Calculated properties

Pb3SnTe4 (space group Pmn21) by r2SCAN and r2SCAN+rVV10 => maximum clamped-ion Pockels coefficient 3.89 pm/V